| formula | space group | case | method | result |
|---|---|---|---|---|
| ordered HgS0.5Se0.5 | R3m, rhombohedral | R3m order with 12% unlike pairs | PET-OMat-S (machine-learned potential) | formation energy from the elements -0.15 eV per atom |
| Hf2Se5S | Pm | on the lattice of Ti2Se5S | rev-vdW-DF2 | near-Fermi-level density of states (DOS, window half-width ≈ 0.2 eV) 0.183 states/eV per atom |
| TiNbNi2Zn2 | P-3m1, trigonal | +1.5% biaxial strain in the (0001) plane, other dimensions held | WC | near-Fermi-level density of states (DOS, window half-width ≈ 0.2 eV) 0.503 states/eV per atom |
| Rb2Cu2TiS4 | P4_2/mcm, tetragonal | +1% biaxial strain in the (001) plane | GGA-PBEsol | strain energy Es 0.994 meV atom⁻¹; avg. in-plane stress (+ = tension) 0.846 GPa |